Computed values

At the DD-r2SCAN level, an interstitial Cu atom (Cuᵢ) in Si (net spin 0 μB at charge +1 and 1 μB at charge 0) shows a mass-weighted atomic displacement between the relaxed +1 and 0 charge states of 0.24 amu^½ Å and a max. atomic displacement, +1/0 of 0.01 Å.